Simulation summary

Y/InAs(001) | r2SCAN with HSE06 band edges (remark: this method failed a lab check: a barrier's change between two contacts on one III–V crystal; this method failed a lab check: a barrier's change between two nitrides or other such compounds on Si or Ge) | electron barrier: -0.895 eV | hole barrier: 1.14 eV
In2Se3-oct on GeS | HSE06 with r2SCAN's spin-orbit shift (remark: unreliable, as it has next to no gap) | calculated lower sheet's gap: 2.38 eV | calculated upper sheet's gap: 1.50 eV
Fm-3m Al(111) on Pnma BaCO3(100) | r2SCAN+rVV10 (remark: this method failed a lab check: work of separation) | work of separation: 0.550 J/m²
Sc₂Si₂O₇(110) [C2/m]/Ba₃W₂O₉(112̄3) [R3̄c] junction | r2SCAN+rVV10 with HSE06 band edges | valence offset (film less substrate): -0.489 eV | conduction offset (film less substrate): 0.974 eV
Ag(111) [Fm3̄m] deposited on CaO(100) [Fm3̄m] | r2SCAN+rVV10 | shortest distance across: 2.61 Å | interface dipole: 1.66 eV
F-43m CdS(110) on Pn-3m Cu2O(110) | r2SCAN+rVV10 with HSE06 band edges | valence offset (film less substrate): -0.819 eV | conduction offset (film less substrate): -0.661 eV
CaF₂(111) [Fm3̄m]/Si₂N₂O(010) [Cmc2₁] junction | r2SCAN+rVV10 with HSE06 band edges | valence offset (film less substrate): -3.87 eV | conduction offset (film less substrate): -1.03 eV
InF₃(101̄4) [R3̄c] with a Co(101̄0) [P6₃/mmc] overlayer, fit 2 | r2SCAN+rVV10 with HSE06 band edges (remark: this method failed a lab check: a barrier's change between two metals on one substrate) | electron barrier: 1.66 eV | hole barrier: 4.78 eV